First-principles data

monoclinic zirconium dioxide, defect pair of scandium on the zirconium site and nitrogen on the oxygen site, charge -1, spin 1/2, on the O site with 4 Zr at a mean 2.21 Å, about C1 symmetry, nucleus: Zr with 6 O at 2.09 to 2.25 Å and 1 N at 2.21 Å, 2.21 Å from the atom with the most spin by HSE06 hybrid DFT (remark: this charge is never the stable one; the isotropic part is numerically unsure by about 3 MHz; the isotropic part lacks core polarization) => isotropic ⁹¹Zr HFCC 10.7 MHz